Calculated properties

[HSE06] ordered Hf0.5Zr0.5O2 (space group No. 7), O-site C, O site, CN = 2 Hf + 2 Zr, ⟨d⟩ = 2.19 Å, M = 1 μB (q = +5) and 0 μB (q = +4) (remark: it has rearranged away from the named sites; one charge is never the lowest (negative U); an unsure charge correction; a lower structure may be missing; from an extrapolated curve; such barriers missed their lab check, and real ones can be far lower): classical e⁻ capture barrier (CCD curve crossing, q_initial = +5) = 1.16 eV
[r²SCAN+rVV10 on rescaled rev-vdW-DF2 geometries] one substitutional In at a first-layer Ti site on Si/Ti-terminated TiSi2(131) (C54 structure), crystal axes a, b, c in order of increasing length (remark: the same calculation in rev-vdW-DF2 missed its lab check on pure metals): substitution energy of In for Ti (In referenced to gas-phase InH3 minus 3/2 H2, Ti to solid Ti) = -0.83 eV, E_segr from a like site at 4.6 Å depth to this site (negative if exothermic) = -2.69 eV
[r2SCAN] amorphous In-Zn mixed oxide with a molar In-to-Zn ratio of 2:1, O atom (bonded to 1 In and 3 Zn; 3.51 Å from the defect) at an O vacancy (charge 0; the missing O was bonded to 3 In; nearest metals In at 1.3 Å, In at 1.7 Å, In at 3.4 Å, Zn at 3.5 Å and In at 3.5 Å) (remark: such values missed their lab check; a learned potential made the glass; the structure isn't a minimum in HSE06; it may ionize in a larger cell; includes a lasting rearrangement of the glass): C_Q(¹⁷O) = -2.39 MHz, EFG asymmetry parameter η = 0.53
[r²SCAN ΔSCF on r²SCAN+rVV10 geometries] clean NiSi(010) slab (Miller indices referred to the Pnma cell with b shortest), surface Si atom (bonded to 4 Ni and Si, and to Pt of the adsorbate; 0.1 Å above the adsorbate-free surface's top heavy atom) beside reacted Pt(MeCp)Me3 (split into C2H6Pt (on Ni and Si), C6H7 (on Ni and Si) and CH3 (on Si)), surface coverage 0.89 nm⁻² (remark: its lab check passed, but had no case like this; the thin slab distorts; the surface is metastable, as it has a lower form; other products may be lower): BE(Si 2p3/2) relative to the Fermi edge with single-line experimental calibration = 98.97 eV, Si 2p3/2 binding energy shift relative to the substrate peak = -0.59 eV, Si 2p3/2 CLS in the initial-state approximation, relative to the substrate peak = -0.58 eV, core-hole screening contribution to the Si 2p3/2 BE shift relative to the substrate signal = -0.01 eV
[HISS] interstitial H atom near the interface of a HfO2 layer on Si(001), 0.6 Å into amorphous HfO2 from interface 2 (lower Si(001)/HfO2 interface), bonded to 1 O at charge +1 and to 1 Si at charge -1 (remark: one site in one model; one charge is only metastable; the same calculation in HSE06 missed its lab check): defect level (+1/0) above EV of silicon = 1.95 eV
[r2SCAN] Mo3Si (space group No. 223), Si-site Au: Au Bader charge = -1.26 e, Au magnetic moment = 0 Bohr magnetons, trace of the relaxation volume tensor = 5.5 Å^3, closest Au-Mo contact = 2.78 angstrom
[HISS] diamond cubic Si, substitutional S complexed with substitutional B, net magnetization 0 μB (q = +1), 1 μB (q = 0) (remark: such values missed their lab check): energy released on relaxing charge state +1 from the equilibrium geometry of charge state 0 to its own = 0.07 eV, S (q = +1, from the q = 0 geometry) = 2.4, 1D effective phonon energy ħΩ, charge +1, +1/0 CCD = 31 meV, energy released on relaxing charge state 0 from the equilibrium geometry of charge state +1 to its own = 0.06 eV, S (q = 0, from the q = +1 geometry) = 2.1, 1D effective phonon energy ħΩ, charge 0, +1/0 CCD = 30 meV
[r²SCAN+rVV10] one Cl atom on free-standing monolayer h-BN with a mono-H-terminated tetravacancy (one N and its three neighbours removed, 6 terminated rim atoms) (remark: the atom probably desorbs more easily than it passes): zero-point energy correction to the permeation barrier from the adsorption site = 0.01 eV
[harmonic transition-state theory on RPBE//rev-vdW-DF2] Al(CH3)2Cl* → Al(CH3)Cl* + CH3* step on a mixed Al/Ir-terminated IrAl(110) slab carrying 7.8 co-adsorbed CH3 per nm² beforehand, slab area 1.02 × 10⁻¹⁴ cm² per cell (remark: the barrier may be too high, as the path starts above the reactants' lowest state; a structure isn't fully relaxed; may be too fast, as any rise to the separated fragments isn't counted; the reactant is unbound in this method, so this means little): log10 of the rate constant of the forward reaction in s⁻¹ at 200 °C = -23.0, log10 of the rate constant of the forward reaction in s⁻¹ at 300 °C = -17.0, log10 of the rate constant of the forward reaction in s⁻¹ at 400 °C = -12.8
[ωB97M-V//r²SCAN+rVV10] HCOOH on anatase TiO2(101) fluorinated to 5.2 nm⁻² terminal F plus 5.2 nm⁻² bridging F, undissociated, 0.86 molecules/nm² (remark: not checked against measurements): adsorption energy, negative when adsorption is favourable = -0.49 eV
[r²SCAN+rVV10] bare Ge(100), with buckled dimers (p(2×2)), reaction AlCl3 → AlCl2* + Cl* (dissociative adsorption), slab model with a 1.28 nm² lateral cell: Al-Ge bond length of the newly formed bond in the product = 2.40 angstrom, Cl-Ge bond length of the newly formed bond in the product = 2.19 angstrom
[PBEsol at r²SCAN's lattice] cubic diamond (C), substitutional Sn complexed with substitutional B, 0 charge state, C_3v configuration: average distance between the defect B atom and 3 neighboring C atoms = 1.534 angstrom